First-principles data

crystal	symmetry	system	functional	result
intermetallic Pd4Au3Sn2 (001) surface	No. 12	slab thickness = 8.4 Å	r²SCAN+SOC	average DOS within approximately ±0.2 eV of the Fermi level 0.447 states/eV per atom
intermetallic FePtCu2 (100) surface	No. 119	slab thickness = 5.5 Å	PBEsol	average DOS within approximately ±0.2 eV of the Fermi level 0.871 states/eV per atom; spin polarisation near the Fermi level -65.07 %; largest atomic spin magnetic moment 3.136 μB